DFT results

reaction Ti(CH3CH(CH3)O)2* → Ti(CH3CH(CH3)O)* + CH3CH(CH3)O* on Si/Ti-terminated Ti5Si3(0001) by rev-vdW-DF2 (remark: the saddle has no imaginary mode on a rigid slab; the program warned about an electronic state) -> breaking Ti-O bond distance at the TS 3.40 Å, Bader charge on the adsorbate in the transition state (net) -0.16 e, zero-point energy contribution to the forward activation barrier -0.03 eV